Simulation summary

YPdCuGe₂ in I4̄m2
functional: DFT-r2SCAN
mean Bader effective charge QB of Y: 1.74 e
mean Bader effective charge QB of Pd: -0.71 e
mean Bader effective charge QB of Cu: -0.07 e
mean Bader effective charge QB of Ge: -0.48 e

Sr₃Cu₂Zn₄ in C2/m
functional: DFT-r2SCAN
abs. cross section per particle volume (small sphere in water, 400–700 nm): 29 μm²/μm³
abs. cross section per particle volume (small sphere in water, 700–1350 nm): 5.1 μm²/μm³

TlUCl₅ in C2/c
functional: r2SCAN+U
energy above the ground-state hull: 32 meV/atom
volumetric mass density: 4.25 g cm⁻³

NaLi₂IBr₂ in Cmc2₁
functional: r2SCAN+rVV10
electron occupation of the 5p subshell per iodine atom: 5.7
DOS-weighted average of E − E_VBM over occupied I 5p states: -0.57 eV
electron occupation of the 4p subshell per bromine atom: 5.8
DOS-weighted average of E − E_VBM over occupied Br 4p states: -1.34 eV